Simulation summary

Al4 Au1 Ca2 Pd3 (space group P-4m2) was studied in r2SCAN meta-GGA, where its reflectivity for light of wavelength 450 nm equals 65 %, its reflectivity for light of wavelength 550 nm equals 73 %, its reflectivity for light of wavelength 633 nm equals 73 % and its reflectivity for light of wavelength 650 nm equals 75 %.

Within r2SCAN meta-GGA, Ga1 Na3 Np3 S8 (space group R-3m) is found to have a Bader partial charge averaged over Na sites of 0.87 e, a Bader partial charge averaged over Ga sites of 1.35 e, a Bader partial charge averaged over Np sites of 1.94 e and a Bader partial charge averaged over S sites of -1.22 e.

Am5 N6 Y1 (space group C2/m) was studied in r2SCAN meta-GGA, where its Bader partial charge averaged over Y sites equals 1.94 e, its Bader partial charge averaged over Am sites equals 1.64 e and its Bader partial charge averaged over N sites equals -1.69 e.

Ag1 F3 Ni1 (space group Pnma) was studied in HSE06 hybrid DFT, where its maximum absolute local magnetic moment on Ni (atomic-sphere integration) equals 1.75 Bohr magnetons.

As1 Au1 F7 (space group Imma) was studied in r2SCAN meta-GGA, where its energy above the convex hull equals 16 meV/atom, its cohesive energy per atom equals 3.20 eV atom⁻¹, its D_calc equals 4.69 g/cc and its energy of formation including the spin-orbit interaction equals -1.821 eV atom⁻¹.

HfCuZn2 (space group F-43m) was studied in r2SCAN meta-GGA, where its ΔE_f equals -0.18 eV atom⁻¹.

Co2 Ga2 La1 (space group I4/mmm) was studied in r2SCAN meta-GGA, where its hyperbolic spectral bandwidth Δ(ħω) equals 0.00 eV and its average interband ε₂ between 800 and 2500 nm equals 34.

Mo1 S4 Ta1 (space group Cm) was studied in r2SCAN+rVV10, where its c-axis hole effective mass equals 0.69 m_e, its m_h* (∥ b) equals 0.74 m_e and its m_h* (⊥ bc plane) equals 15 m_e.

Sr2TiRuO6 (space group I4/m) was studied in r2SCAN meta-GGA, where its J_s equals 0.19 T and its spin polarization at the Fermi level equals -100 %.

Within r2SCAN meta-GGA, Ga1 Pt5 Sn1 (space group P4/mmm) is found to have a per-atom electron population of the occupied Sn(5s) states of 1.4, a mean energy of the filled tin 5s states measured from the Fermi level of -8.18 eV, a per-atom electron population of the occupied Sn(5p) states of 2.5 and a mean energy of the filled tin 5p states measured from the Fermi level of -5.03 eV.

Within r2SCAN shifted to the HSE06 gap, Ga1 O6 Pd1 Te1 (space group C2/c) is found to have a computed E_onset − E_g of 0.03 eV, a lowest photon energy with direct absorption coefficient α_dir ≥ 10 μm⁻¹ of 2.10 eV, a direct absorption coefficient at 589 nm of 11 per μm and an ideal solar conversion efficiency of a 0.5 micron thick PV cell without phonon-assisted absorption of 29.1 %.

ordered Ba0.625Sr0.125Ca0.25 (space group Pmc21) was studied in r2SCAN meta-GGA, where its density of states at the Fermi level equals 0.44 per eV per atom.

C1 Ca1 Ni3 Zn1 (space group P6/mmm) was studied in r2SCAN meta-GGA, where its nearest-neighbour bond length d(Ni–C) equals 1.94 Å, its nearest-neighbour bond length d(Ni–Zn) equals 2.53 Å, its nearest-neighbour bond length d(Ca–Ni) equals 2.86 Å and its nearest-neighbour bond length d(Ca–Zn) equals 2.97 Å.

Cu1 F8 Na6 (space group I4/mmm) was studied in r2SCAN+SOC, where its spin magnetization equals 0.06 T.

Ca3CuAl4 (space group Pmmn) was studied in r2SCAN meta-GGA, where its nearest-neighbour bond length d(Cu–Al) equals 2.52 Å and its nearest-neighbour bond length d(Ca–Cu) equals 2.87 Å.

La3Rh2Si4 (space group C2/m) was studied in r2SCAN meta-GGA, where its plasma energy equals 3.05 eV, its Fermi velocity v_F (rms) equals 3.53 ×10⁵ m/s, its product of resistivity and mean free path equals 20.3 ×10⁻¹⁶ Ω m², its ħω_p,min equals 2.13 eV, its largest intraband plasma frequency equals 4.16 eV and its product of bulk resistivity and mean free path (ρ_0λ) along the optimal axis equals 12.0 ×10⁻¹⁶ Ω m².

Sr2CaBi2Cu2O8 (space group Ccc2) was studied in r2SCAN+rVV10, where its N(E_F) including spin-orbit coupling equals 0.10 per eV per atom.

Within r2SCAN meta-GGA, Al1 C1 Cr3 (space group Pm-3m) is found to have a site-projected magnetic moment of Cr of 1.98 Bohr magnetons, a site-projected magnetic moment of Al of -0.18 Bohr magnetons and a site-projected magnetic moment of C of -0.22 Bohr magnetons.

Ni1 O6 Te1 Zr1 (space group P-31c) was studied in r2SCAN+U, where its Curie–Weiss temperature equals -15 K.

Within r2SCAN meta-GGA, Co1 In1 (space group P6/mmm) is found to have a density of states at the Fermi level of 0.53 per eV per atom.

Within HSE06 hybrid DFT, La2Cu2As3O (space group P21/m) is found to have a computed VBM–CBM gap of 0.00 eV.

Within r2SCAN meta-GGA, Al1 Ga4 Y1 (space group Pmma) is found to have an ε_1 at 633 nm of -26 and an imaginary dielectric function ε_2(633 nm) of 39.

CsMnF4·2H2O (space group C2/c) was studied in r2SCAN+U, where its electric field gradient V_zz at Cs equals 5.73 ×10²¹ V/m², its Cs quadrupolar asymmetry parameter η_Q equals 0.05, its size of the Cs NMR quadrupolar coupling C_Q equals 0.475 MHz, its frequency of the uppermost Cs NQR line equals 0.102 MHz, its electric field gradient V_zz at Mn equals -4.98 ×10²¹ V/m² and its Mn quadrupolar asymmetry parameter η_Q equals 0.06.

Within r2SCAN meta-GGA, Ni1 Sc4 Zn1 (space group F-43m) is found to have a net magnetic moment μ of 0.17 Bohr magnetons per atom.